Task: estimate the DFT (PBE) result for the (10-12) surface of LaAuGe (space group P63mc).
Answer: γ_surf 0.9 J m⁻²

Q: What does DFT (PBE) give for the (001) surface plane of thorium monosilicide (ThSi) (space group Cmcm)?
A: The γ_surf is 1.2 J m⁻².

Q: What does r2SCAN+rVV10 give for the (001) surface plane of NbSiSb (space group P4/nmm)?
A: The γ_surf is 1.1 J m⁻².

Task: estimate the DFT (PBE) result for the (10-10) surface of YTc2 (space group P63/mmc).
Answer: γ_surf 1.7 J m⁻²

Q: What does r2SCAN+rVV10 give for the (103) surface plane of PbHf2 (space group I4/mmm)?
A: The γ_surf is 1.7 J m⁻².

As measured, Al2O3 (R-3c) has a mean surface energy of 1 J/m² (from equilibrium with liquid nickel, sessile drop).
Task: estimate the r2SCAN meta-GGA result for the (01-15) surface of α-Al2O3 (space group R-3c).
Answer: γ_surf 2.3 J m⁻²

Q: What does DFT (PBE) give for the (100) surface plane of SnTh3 (space group Pm-3m)?
A: The γ_surf is 1.1 J m⁻².

Task: estimate the r2SCAN+rVV10 result for the (100) surface of B2 TiRu (space group Pm-3m).
Answer: γ_surf 3.3 J m⁻²